Calculated properties

| Formula | Space group | Method | Result |
|---|---|---|---|
| SrHBr<sub>3</sub> | Pna2<sub>1</sub>, orthorhombic | r2SCAN+rVV10 | quadrupole coupling size (H) 0.078 MHz; highest NQR line (H) 0.058 MHz |
| Ba<sub>6</sub>Rb<sub>2</sub>Sb<sub>5</sub>HO | I4/mcm, tetragonal | r2SCAN+rVV10 | elastic constant (C11) 56.2 GPa; elastic constant (C12) 14.9 GPa; elastic constant (C13) 17.6 GPa; elastic constant (C33) 39.4 GPa; elastic constant (C44) 18.2 GPa; elastic constant (C66) 15.8 GPa |